Formula & Symmetry & Case & Theory & Remark & Result \\
\hline
YAl2InO6 & R-3 & - & DFT-PBEsol & doubtful & hole effective mass mh* harmonically averaged over directions 1.898 m0 \\
SrHOCl & P6_3mc & - & DFT (r2SCAN) & - & volume per atom 18.6 Å3/atom \\
SnZrICl5 & P1 & - & DFT (r2SCAN) & - & average high-frequency dielectric constant 4.091; n∞ (orientational average) 2.023 \\
W2N & P63/mmc & - & PET-MAD-S 1.6 (machine-learned potential) & without LO-TO splitting & highest phonon wavenumber at q = 0 (without LO–TO splitting) 530 cm-1 \\
SrCuGe & P6_3/mmc & under biaxial strain of +0.8% in the (11-20) plane & hybrid DFT (HSE06) & without LO-TO splitting & highest phonon wavenumber at q = 0 (without LO–TO splitting) 215 cm-1 \\
NaLaLi2Cl6 & R3 & - & DFT (r2SCAN) & - & average high-frequency dielectric constant 2.828; n∞ (orientational average) 1.681; optical birefringence (extraordinary minus ordinary) -0.018 \\
TaNiP & P-6m2 & - & rSCAN & - & D(E) averaged from about 0.2 eV below to about 0.2 eV above EF 0.156 states/eV per atom; mean magnitude of the group velocity on the Fermi surface 3.739 10⁵ m/s \\
cubic perovskite CsMgCl3 & Pm-3m & at 2 gigapascals & BLYP & - & lowest optical-branch frequency at the BZ center (negative for an imaginary mode) 82.95 cm-1; average high-frequency dielectric constant 2.937; n∞ (orientational average) 1.714; optical birefringence (extraordinary minus ordinary) 0.000 \\